First-principles data

When Al4GaN2P3 in I-4m2, No. 119 (+1% uniaxial strain along [001]) is calculated with hybrid DFT (HSE06), the ⟨ε⊥⟩ is -0.315 %.